Computed values

[B3LYP-D4/C-PCM with no outer waters] aqueous [VCl(OH)(H2O)4]⁺, octahedral, triplet: V-Cl distance = 2.339 Å, V–O(hydroxo) bond length = 1.831 Å, shortest vanadium–water bond length = 2.106 Å, longest V–OH2 bond length = 2.143 Å